DFT results

r²SCANh gives Mo1 O40 S7 Sn8 in C2 a calculated band gap E_g of 4.49 eV.
DFT (r2SCAN) predicts that the (210) face of lanthanum gold oxide La3AuO in Pnma has a specific surface energy of 0.95 J m-2.